Simulation summary

Within r2SCAN+rVV10, tetragonal Zr2RuZn (space group P4/mmm) (lattice fixed to that of Ti2RuZn) is found to have a density of states within about 0.2 eV of the Fermi level of 0.371 states/eV per atom and a mean Fermi velocity of 4.603 10⁵ m/s.
orthorhombic ordered ZnSe0.2Te0.8 (space group Imm2) was studied in r2SCAN, where its electron effective mass equals 0.12 electron masses.